silicon in Fd-3m, no. 227, silicon recoil atom, [-0.49 -1 -0.87] recoil in a 144-atom cell at 0 K, 4-fold Si coordination, launched 56° from the vector to a bonded neighbour, initial line of flight passing 1.4 Å from the Si atom 3.6 Å ahead; r²SCAN molecular dynamics; farthest excursion of the struck atom (after a recoil of 6.91 eV) 2.26 Å; farthest excursion of the struck atom (after a recoil of 8.29 eV) 2.66 Å; farthest excursion of the struck atom (after a recoil of 9.95 eV) 3.21 Å; farthest excursion of the struck atom (after a recoil of 11.9 eV) 5.06 Å; farthest excursion of the struck atom (after a recoil of 14.3 eV) 5.23 Å; farthest excursion of the struck atom (after a recoil of 17.2 eV) 5.43 Å
amorphous In-Ga-O with In:Ga = 1:5, O atom (bonded to 3 Ga at 1.85 to 2.03 Å), quenched structure 2, no defects; r2SCAN (remark: such values missed their lab check; a learned potential made the glass); quadrupole coupling C_Q of ¹⁷O 5.62 MHz; field-gradient asymmetry η 0.62